r²SCAN on r²SCAN+rVV10 geometries predicts that a W atom (bonded to 4 N, and to Ru of the surface) of intact adsorbed W(NtBu)2(NMe2)2 on uncovered (0001) face of ruthenium (coverage 0.63 per nm²) (remark: partly dissociated, with a bond stretched by over 18%; at best metastable, as a reacted form is lower) has an atoms-in-molecules (AIM) charge on W in the ground state of 1.91 e, a final-state Bader charge of W, including the core-hole charge of 1.50 e and a number of electrons gained by the adsorbate on core-hole formation from Bader analysis, which overestimates the charge transfer of 1.11.
r2SCAN predicts that a Nb–P defect pair (Nb_W–P_Se) in 2H-WSe₂ (2H polytype, at the measured lattice, charge 0) has a W Bader charge (mean of 2 atoms, 2.6 Å from defect centre) of 1.05 e, a Bader partial charge q on one selenium atom lying 2.6 Å from the defect center of -0.60 e, a Se Bader charge (mean of 2 atoms, 2.7 Å from defect centre) of -0.60 e, a mean Bader charge on the 2 Se atoms in the lower-valued of 2 groups at 3.5 Å from the defect centre of -0.61 e, a q_Bader(Se) at 3.5 Å from the defect centre (mean of 2 atoms, higher-valued of 2 distinct sets there) of -0.55 e and a Bader partial charge q on one tungsten atom lying 3.5 Å from the defect center of 1.08 e.